{"formula": "polar orthorhombic HfO2 with Sn substituting for 6.25% of the cations", "case": "(001) thin film, in-plane biaxial strain -2%, one Hf30Sn2O64 quasirandom supercell, homogeneous ferroelectric switching along the Pbcm path in which O²⁻ penetrates the cation planes", "xc": "DFT (r2SCAN)", "remark": "the same calculation in r2SCAN+rVV10 missed its lab check; real films switch at far lower fields", "intrinsic coercive field from the path's steepest slope (forward) [MV/cm]": 21.7, "intrinsic coercive field from the path's steepest slope (backward) [MV/cm]": 21.7}